- Sr4ZnRe2O12 (space group R-3m), electrons: r²SCAN + SOC thermopower at 600 K for a doping level of 1e+18 cm⁻³ -791 uV/K, thermopower at 600 K for a doping level of 1e+19 cm⁻³ -592 uV/K, thermopower at 600 K for a doping level of 1e+20 cm⁻³ -394 uV/K, thermopower at 600 K for a doping level of 1e+21 cm⁻³ -196 uV/K
- Sr2ZnGe2OS6 (space group P-421m), electrons: HSE06 + SOC thermopower at 600 K for a doping level of 1e+18 cm⁻³ -441 uV/K, thermopower at 600 K for a doping level of 1e+19 cm⁻³ -252 uV/K, thermopower at 600 K for a doping level of 1e+20 cm⁻³ -121 uV/K
- YLaS2F2 (space group P4mm), electron carriers: r²SCAN + SOC thermopower at 600 K for a doping level of 1e+18 cm⁻³ -496 uV/K, thermopower at 600 K for a doping level of 1e+19 cm⁻³ -301 uV/K, thermopower at 600 K for a doping level of 1e+20 cm⁻³ -126 uV/K
- barium calcium oxide Ba2CaO3 (space group P-3m1), positive charge carriers (holes): r²SCAN + SOC thermopower at 600 K for a doping level of 1e+18 cm⁻³ 837 uV/K, thermopower at 600 K for a doping level of 1e+19 cm⁻³ 639 uV/K, thermopower at 600 K for a doping level of 1e+20 cm⁻³ 441 uV/K, thermopower at 600 K for a doping level of 1e+21 cm⁻³ 247 uV/K
- (NH4)2SrFe(CN)6 (space group P2_1/c), electron carriers: HSE06 + SOC (remark: The electrons are so heavy that they may hop rather than move in bands, which the calculation assumes) thermopower at 600 K for a doping level of 1e+18 cm⁻³ -754 uV/K, thermopower at 600 K for a doping level of 1e+19 cm⁻³ -555 uV/K, thermopower at 600 K for a doping level of 1e+20 cm⁻³ -357 uV/K, thermopower at 600 K for a doping level of 1e+21 cm⁻³ -158 uV/K
- TiTa(PO4)3 (space group R3c), holes: r²SCAN + SOC (remark: The holes are so heavy that they may hop rather than move in bands, which the calculation assumes) thermopower at 600 K for a doping level of 1e+18 cm⁻³ 785 uV/K, thermopower at 600 K for a doping level of 1e+19 cm⁻³ 587 uV/K, thermopower at 600 K for a doping level of 1e+20 cm⁻³ 389 uV/K, thermopower at 600 K for a doping level of 1e+21 cm⁻³ 192 uV/K
- potassium gold arsenide K5AuAs2 (space group P6_3/mmc), electron carriers: HSE06 + SOC thermopower at 600 K for a doping level of 1e+18 cm⁻³ -418 uV/K, thermopower at 600 K for a doping level of 1e+19 cm⁻³ -227 uV/K, thermopower at 600 K for a doping level of 1e+20 cm⁻³ -85 uV/K
- spinel MgY2S4 (space group Fd-3m), positive charge carriers (holes): r²SCAN + SOC thermopower at 600 K for a doping level of 1e+18 cm⁻³ 710 uV/K, thermopower at 600 K for a doping level of 1e+19 cm⁻³ 512 uV/K, thermopower at 600 K for a doping level of 1e+20 cm⁻³ 318 uV/K, thermopower at 600 K for a doping level of 1e+21 cm⁻³ 148 uV/K
- HgGa4Sb4Te (space group R3m), electrons: r²SCAN + SOC (remark: The undoped crystal's own electrons and holes change the coefficient by 10 μV/K or more up to 10¹⁸ per cm³ at 600 K and up to 10¹⁹ at 900 K, and the second set's often at heavier doping and lower temperature too. Those values hang on the gap, and on giving electrons and holes the same relaxation time. r2SCAN usually makes a gap too narrow. HSE06 gives these bands a gap of 0.34 eV) thermopower at 600 K for a doping level of 1e+18 cm⁻³ -135 uV/K, thermopower at 600 K for a doping level of 1e+19 cm⁻³ -182 uV/K, thermopower at 600 K for a doping level of 1e+20 cm⁻³ -128 uV/K
- aluminum vanadium molybdenum oxide AlVMoO7 (space group Pnma), electron carriers: HSE06 + SOC thermopower at 600 K for a doping level of 1e+18 cm⁻³ -746 uV/K, thermopower at 600 K for a doping level of 1e+19 cm⁻³ -548 uV/K, thermopower at 600 K for a doping level of 1e+20 cm⁻³ -348 uV/K, thermopower at 600 K for a doping level of 1e+21 cm⁻³ -140 uV/K
- SrTiP2O8 (space group C2/c), electron carriers: r²SCAN + SOC thermopower at 600 K for a doping level of 1e+18 cm⁻³ -785 uV/K, thermopower at 600 K for a doping level of 1e+19 cm⁻³ -587 uV/K, thermopower at 600 K for a doping level of 1e+20 cm⁻³ -388 uV/K, thermopower at 600 K for a doping level of 1e+21 cm⁻³ -184 uV/K
- lithium platinum oxide Li8PtO6 (space group R-3), electron carriers: r²SCAN + SOC thermopower at 600 K for a doping level of 1e+18 cm⁻³ -804 uV/K, thermopower at 600 K for a doping level of 1e+19 cm⁻³ -606 uV/K, thermopower at 600 K for a doping level of 1e+20 cm⁻³ -408 uV/K, thermopower at 600 K for a doping level of 1e+21 cm⁻³ -210 uV/K